First-principles data

We ran r2SCAN+rVV10 on antipolar o-Hf0.5Zr0.5O2 (Pbca) with 3.12% Sr cation substitution compensated by 1.56% vacancies on the O sublattice (clamped to the polar phase's (111) plane at -2% biaxial strain, in its own lowest orientation, one quasi-random Zr16Hf15SrO63 cell) and found that its V/N_cation is 32.90 Å3 and its half the trace of the in-plane stress tensor (tensile positive) is -6.9 GPa.
We ran RPBE//rev-vdW-DF2 on the reaction Cu(CH3C(O)CHC(CH2)O)(acac)* → Cu(acac)* + CH3C(O)CHC(CH2)O* on Al/Cu-terminated η2-CuAl(001) (axes b < c < a) (acac: acetylacetonate) and found that its activation energy (E_a) relative to the adsorbed reactant state is 0.89 eV.